First-principles data

With r²SCAN, we obtain for Cd2Hg4S3Se3 (Cm) a minimum distance from Cd to its nearest neighbors of 2.555 Å and a maximum first-shell Cd–neighbour separation r_max of 2.654 Å.
With r²SCAN, we obtain for Cd2As3I (C2/c) a minimum distance from Cd to its nearest neighbors of 2.667 Å and a maximum first-shell Cd–neighbour separation r_max of 3.016 Å.